DFT results

r2SCAN+rVV10 run on initially clean Ru(0001) after adsorption of 5.3 O atoms per nm², reaction 1/2 O2(g) → O(surface), 0.76 nm² cell (remark: this method missed its lab check) finished: mean reaction energy between zero coverage and this coverage = -3.10 eV, avg. reaction energy, initial coverage 4.0 nm⁻², final coverage as stated = -2.55 eV
RPBE run on nickel monoaluminide (NiAl) (No. 221), in compression along [111], other stresses relaxed finished: σ_true (compression positive) at compressive strain ε = 0.8% = 2.22 GPa, σ_true (compression positive) at compressive strain ε = 2% = 5.87 GPa, σ_true (compression positive) at compressive strain ε = 4% = 13.0 GPa, σ_true (compression positive) at compressive strain ε = 6% = 21.6 GPa, σ_true (compression positive) at compressive strain ε = 8% = 31.8 GPa, σ_true (compression positive) at compressive strain ε = 10% = 44.0 GPa